Calculated properties

monoclinic Mn₅NbNi₂Ta₄ (C2/m, #12); DFT-r2SCAN; average volume per atom 13.5 Å^3/atom
monoclinic Bi₂La₄Sb₂Sc₃Zr (C2, #5); DFT-r2SCAN; average volume per atom 29.4 Å^3/atom
Ni3Cu7 (C2/m); DFT-r2SCAN; average volume per atom 11.1 Å^3/atom
tetragonal MoRh₂Ti₆W₃ (I4mm, #107); SG4; average volume per atom 15.1 Å^3/atom